DFT results

DFT-r2SCAN predicts that vacancy-assisted Rh migration in trigonal diniobium nitride (space group P-31m) (Nb-site substitutional–vacancy pair, vacancy also on the Nb site) has a Bader charge of Rh in the lowest-energy configuration of -0.32 e, a local magnetic moment on Rh in the most stable configuration of 0 μB, a relaxation volume in the lowest-energy state of -6.3 Å3 and a shortest Rh-N distance in the lowest-energy state of 2.09 Å. DFT-r2SCAN gives Si-site Rh (Rh(Si)) in tetragonal molybdenum disilicide (space group I4/mmm) a net Bader charge of rhodium of -0.82 e, a Rh site moment, m(Rh) of 0 μB, a relaxation volume ΔV_rel of 4.7 Å3, a closest Rh-Si contact of 2.47 Å and a closest Rh-Mo contact of 2.65 Å. DFT-r2SCAN gives Rh migration by the vacancy mechanism in Ni2Al3 (space group P-3m1) (on Al's site, paired with a vacancy of Al) (remark: in the lowest pair an atom of Ni has filled the Al vacancy and left its own site empty) a Bader charge of Rh in the lowest-energy configuration of -1.68 e, a local magnetic moment on Rh in the most stable configuration of 0 μB, a relaxation volume in the lowest-energy state of -8.8 Å3, a shortest Rh-Ni distance in the lowest-energy state of 2.51 Å and a shortest Rh-Al distance in the lowest-energy state of 2.52 Å. DFT-r2SCAN predicts that an extra Rh atom in amorphous AlN (charge +1, mean over cells' lowest sites) (remark: a learned potential made the glass) has a Rh Bader charge of -0.18 e and a total magnetisation of 0.0 μB. DFT-r2SCAN gives Al-site Rh (Rh(Al)) in cubic platinum dialuminide (space group Fm-3m) a net Bader charge of rhodium of -0.34 e, a Rh site moment, m(Rh) of 0 μB, a relaxation volume ΔV_rel of -1.1 Å3, a closest Rh-Pt contact of 2.60 Å and a closest Rh-Al contact of 2.91 Å.